Simulation summary

free-standing (201) slab of antipolar orthorhombic (Pbca) HfO2 with 8 cation layers, 10.0 x 5.2 x 5.0 Å reference cell for hkl, uncovered surfaces by r²SCAN+rVV10 (remark: not checked against measurements) => average bond length in cation layer 1 from the surface (averaged over both surfaces) 2.049 Å, average bond length in cation layer 2 from the surface (averaged over both surfaces) 2.135 Å, average bond length in cation layer 3 from the surface (averaged over both surfaces) 2.149 Å, average bond length in cation layer 4 from the surface (averaged over both surfaces) 2.133 Å
Cu diffusion along the Σ9 (221)[1-10] symmetric tilt grain boundary in fcc Al by DFT (PBEsol) (remark: the same calculation in r2SCAN missed its lab check) => energy of Cu in the substitutional position above its ground-state configuration there 0.15 eV, relative energy of the substitutional Cu–vacancy pair on Al sites, referenced to the most stable Cu state there 0.47 eV, excess energy of interstitial or interstitialcy Cu over the most favorable Cu state there 0.00 eV
O(ads) on H-precovered Ru(0001) (fcc-site H, θ_H = 1 ML), surface concentration 0.99E14 cm-2 by rev-vdW-DF2 (remark: not checked against measurements; at best metastable, as a reacted form is lower in r2SCAN+rVV10; a bond of the surface opens) => adsorption energy (negative if bound) -4.15 eV, ΔE_ads relative to ½ O2(g) -1.07 eV
(0001) face of beta-Si3N4 carrying 6.0 NH2 sites and 6.0 NH sites per nm², band of the antisymmetric N-H stretch of weakly hydrogen-bonded NH2 bonded to Si (5 modes per cell) at the reacting site after the step N-H* + MoCl5 → N-MoCl4* + HCl, cell covering 1.5 square nanometres by rev-vdW-DF2 (remark: such values missed their lab check in r2SCAN+rVV10; the product may have lower forms) => intensity-weighted centroid of the harmonic frequencies 3493 1/cm
AsGaIn≡As• centre near the interface of Al2O3 on As-terminated In0.5Ga0.5As(001), 1.4 Å into the In0.5Ga0.5As from interface 2, the lower As-terminated (001) face of In0.5Ga0.5As against Al2O3, total charge +1, reaction: As-H + H on an anion → bare As + H2 by DFT (r2SCAN) (remark: one path at one site in one model; the bonds that change differ from those named; not checked against measurements) => forward barrier height 0.87 eV
Si0.5Ge0.5(100)-(2×1), with one Cl on each dimer atom, etch step (*Ge)(*Si)(*SiCl)GeCl + HCl(g) → (*Ge)(*SiCl)GeCl2 + *SiH (HCl breaking the Ge-Si back bond), at the Ge that starts bonded to Cl at 2.16, Si at 2.41, Si at 2.47 and Ge at 2.44 Å, whose 2.41 Å bond breaks, 1.22 nm² cell by rev-vdW-DF2//r²SCAN+rVV10 (remark: not checked against measurements; one random arrangement of the alloy; other bonds change too; the product probably lies well above its usual form) => E(product) − E(separated reactants) 0.78 eV
dimerized Si(100) (2×1) fully covered by NH2/H pairs, one per dimer, with the NH2 groups in line along one side of the row, Cl atom (in ClH2Si; bonded to Si) of reacted SiH2Cl2 (split into ClH4NSi (with NH2 from the slab, with no bond to the surface) and Cl (on Si)), areal coverage of 0.85 per square nanometer by PBEsol ΔSCF on r²SCAN+rVV10 geometries (remark: not checked against measurements; other products may be lower) => Cl 2p3/2 BE shift (reference: Cl attached to Si in SiH2Cl2 vapor) -2.54 eV
amorphous InGaZnO4 containing one interstitial O2 molecule, cavity-adjacent position occupied in the 0 charge state by spin-triplet O2, both O atoms uncoordinated by metal by HISS (remark: a learned potential made the glass; not checked against measurements, and a related check on crystals missed; one site in one model) => (−2/0) thermodynamic transition level below the conduction band edge 1.13 eV, (−1/0) thermodynamic transition level below the conduction band edge 1.61 eV, (−2/−1) thermodynamic transition level below the conduction band edge 0.64 eV
amorphous Ga2O3 (a-Ga2O3), O atom (bonded to 3 Ga; 3.11 Å from the defect) at an O vacancy (charge 0; the missing O was bonded to 3 Ga; nearest metals Ga at 1.3 Å, Ga at 1.7 Å, Ga at 3.0 Å, Ga at 3.2 Å and Ga at 3.3 Å) by LAK on r²SCAN geometries (remark: such values missed their lab check; a learned potential made the glass; includes a lasting rearrangement of the glass) => ¹⁷O quadrupole coupling constant (C_Q) 5.41 MHz
gallium zinc oxide (amorphous, 1 Ga per 5 Zn), O atom (bonded to 1 Ga and 3 Zn at 1.87 to 2.06 Å) (the lower in coupling of 2 such), pristine structure from quench run 1 by HSE06 on r²SCAN geometries (remark: such values missed their lab check; a learned potential made the glass) => ¹⁷O quadrupole coupling constant (C_Q) -2.10 MHz
t-ZrO2 (101) slab in vacuum (P42/nmc, 6 cation layers), indexing cell: 3.6 × 3.6 × 5.2 Å, surfaces: bare, defects per 45 Å² cell: 2 Al_Zr and 1 V_O, dopant position: second cation layer by r²SCAN on r²SCAN+rVV10 geometries (remark: not checked against measurements) => dopant solution energy with corundum Al2O3 and monoclinic ZrO2 as reservoirs 0.687 eV per Al, doping-induced change in the vacuum level difference (dopant-side surface minus opposite surface) -0.77 eV
EtSH adsorbed on fluorinated anatase TiO2(101), with 5.2 terminal F and 5.2 bridging F per nm², coverage 0.86 per nm², intact by r²SCAN+rVV10 (remark: the gap nearly closes, so it's sensitive to the cell and method) => deformation energy of the substrate 0.03 eV, E_def(adsorbate) 0.03 eV, interaction energy of the deformed adsorbate and surface -0.42 eV, ΔEc,nl on adsorption (nonlocal dispersion term) -0.21 eV
intermediate in the aqueous cleavage of the Si-Cl bond of Si(SiH3)3-Cl (a cluster model of silicon after a halogen's etch) by water (helped by HF), 3 further explicit waters, etchant at 1 mol/L, associative path; at this point: adduct by B3LYP-D4/C-PCM => Si(central)–Cl(leaving) bond length 2.544 Å, Si–O bond distance (new bond) 1.920 Å, new bond–leaving group bond angle 178 deg
the reaction SiI2CH3* → CH3* + SiI2* on Si-terminated Mo3Si(110) by harmonic transition-state theory on r²SCAN+rVV10//rev-vdW-DF2 (remark: the same calculation in rev-vdW-DF2 missed its lab check on barriers) => log10(kf/s⁻¹) at 200 °C -3.3, log10(kf/s⁻¹) at 300 °C -0.5, log10(kf/s⁻¹) at 400 °C 1.5, log10 kb (s⁻¹ per site, unit coverages) at 300 °C 2.8
Ti_Hf at the 180° domain wall on (010) in polar orthorhombic Hf0.5Zr0.5O2 (space group Pca2_1), Pbca-type DW (tetragonal-mode reversal, no polar-layer shift), alternating (001) cation planes, charge state 0, defect site (0, 0, 0) of the nonpolar parent, 53 Å² of DW per defect by LDA on r²SCAN+rVV10 geometries (remark: not checked against measurements) => energy of attraction between the defect and the domain wall (negative if they repel) 0.004 eV, magnitude of the energy change of the defect from one domain to the other 0.001 eV
Mo(100) + 7.6 Cl/nm² (adsorbed on the bare surface), removal of one surface atom as MoCl4(g), simulation cell with a 0.79 nm² cross-section parallel to the surface by RPBE//r²SCAN+rVV10 (remark: not checked against measurements; an upper bound; r2SCAN+rVV10's magnetism here may be an artefact) => removal energy at the easiest site found, with any ligands taken from the surface 5.75 eV